LAK on r2SCAN geometries gives an O atom (bonded to 3 Ga and 1 Zn; 3.10 Å from the defect) at an O vacancy holding two H (charge 0; as two H on metals; the missing O was bonded to 2 In, 1 Ga and 1 Zn; nearest metals Ga at 2.1 Å, In at 2.2 Å, Zn at 2.3 Å, In at 2.5 Å and Zn at 3.2 Å) in InGaZnO$_{4}$ with an amorphous structure (remark: such values missed their lab check; a learned potential made the glass) a ¹⁷O quadrupolar coupling constant C_Q of 2.14 MHz.